graphite (carbon) (space group P6₃/mmc), +1.2% [112̄0]/[0001] shear strain by rVV10 (remark: doubtful: the differences between the cells may be largely numerical noise or rounding; without LO-TO splitting) => highest Γ-point phonon frequency 1560 cm-1 [measured: unstrained C (hexagonal graphite, P63/mmc): highest zone-centre phonon = 1588 cm⁻¹ (298 K, E1u mode, infrared-active, infrared reflectance)]
Au₂MnGeSe₄ (space group I4̄2m) by LDA => magnetic moment per atom 0.59 μB/atom
InAl₃P₃Sb (space group Pmm2), +3% (001) biaxial strain by r2SCAN => lowest optical phonon frequency at Γ (imaginary shown as negative) 69.44 cm-1
CuWS₄ (space group P2/c) by PBEsol+DMFT => largest long-lived d-shell local moment in the paramagnetic state 0.008 μ_B, largest instantaneous d-electron local moment 0.325 μ_B, quasiparticle mass renormalisation 1.000
YTi3 (space group Cmcm) by r2SCAN => ΔE_f 0.23 eV/atom
Sc₃ZrO (space group Pm3̄m) by HSE12 => mean density of states in a window of roughly ±0.2 eV centred on E_F 0.859 states/eV per atom
LaIr₂Al₃ (space group P6/mmm) by PBEsol => second-order elastic constant C33 302.8 GPa, second-order elastic constant C44 64.75 GPa, ħω_p (directional average) 4.846 eV, in-plane Drude plasma frequency 3.106 eV, ω_p ∥ c 7.153 eV, (ρλ)_avg over directions 14.79 10⁻¹⁶ Ω m²
BaSrCaF6 (space group Imm2) by DD-RSH-CAM => calculated band gap E_g 12.71 eV
V₄Nb₃ (space group I4/mmm) by PET-OMat-S (machine-learned potential) => lowest optical phonon frequency at Γ (imaginary shown as negative) -37.48 cm-1
NaLuRuH₆ (space group F4̄3m), +2.25% [110]/[001] shear strain by PBEsol => E_strain 0.725 meV atom⁻¹, shear stress 1.163 GPa
AuCu (space group P213) by WC => mean density of states in a window of roughly ±0.2 eV centred on E_F 0.356 states/eV per atom
Ga₄TeSeS₂ (space group Cm), +1% (100) biaxial strain by LDA => E_strain 1.552 meV atom⁻¹, mean in-plane normal stress in the tension-positive convention 1.099 GPa